L21 InPd₂Ti by HISS => lowest zone-center optical phonon frequency (negative if imaginary) 76.33 cm-1
FeCs₂GeTe₄ (I-42m) by LDA => calculated E_gap 0.15 eV
SnAgPdBaGe (Imm2) by r²SCAN => mean atomic volume 24.0 Å³ per atom
layered MoLiO₂ (R-3m), at 4 GPa by revTPSS => calculated E_gap 0.00 eV
ZrSnPtS6 (Cm) by r2SCAN+D3(BJ) => mh* (harmonic average over directions) 0.879 m_0
PdNiBa₂O₆ (P3m1) by GGA-PBEsol => Hill shear modulus 21.08 GPa, modulus of elasticity (Hill average) 57.58 GPa, max. Γ phonon freq. (computed cell) 619.2 cm-1, formation energy referenced to the P63mc phases of BaNiO₃ and BaPdO₃ 7.578 meV per atom, Poisson's ratio (Hill) 0.366
ordered BaCaSi₀.₅Ge₀.₅O₄ (Pm) by r²SCAN => formation energy per atom -2.97 eV/atom
Pt₂ZrS₅Se (P3m1) by vdW-DF3-opt2 => calculated E_gap 0.00 eV
FeGeF₆ (R-3) by GGA-PBEsol => mean atomic volume 12.4 Å³ per atom
barium nickel trioxide (P6₃mc), +3% uniaxial strain along [11-20], other dimensions held by r²SCAN (remark: doubtful) => lowest zone-center optical phonon frequency (negative if imaginary) 17.08 cm-1, one-third of the trace of the high-frequency dielectric tensor 5.453, mean long-wavelength refractive index 2.335
KRbBi2S4 (C2) by GGA-PBEsol => mean atomic volume 30.5 Å³ per atom
strontium carbonate (Imm2) by GGA-PBEsol => lowest zone-center optical phonon frequency (negative if imaginary) 100.9 cm-1, one-third of the trace of the high-frequency dielectric tensor 2.761, mean long-wavelength refractive index 1.662 [expt.: SrCO3 (aragonite type, Pnma): refractive index = 1.62 (average over the principal directions)]
HgZn₆S₆Se (R3m) by GGA-PBEsol => θD from elastic constants 296.7 K
Ag2HgGeSe2Te2 (Fmm2), -1.5% uniaxial strain along [100] by HSE => mean atomic volume 29.4 Å³ per atom
CrWB₂ (Amm2) by WC => density of electronic states g(E) within roughly 0.2 eV on either side of the Fermi level 0.571 states/eV per atom, Fermi velocity averaged over the Fermi surface 4.170 10⁵ m/s
SnGaTi₄ (C2/m) by HSE12s => density of electronic states g(E) within roughly 0.2 eV on either side of the Fermi level 0.432 states/eV per atom